First-principles data

formula	symmetry	case	functional	DOS near E_F (about ±0.4 eV) [states/eV per atom]	spin polarization P close to the Fermi level [%]	maximum atom-resolved spin moment [μ_B]
Ta2CrGe3C6	P3m1	on the lattice of Ta2TiGe3C6	HSE06	0.166	12.12	2.469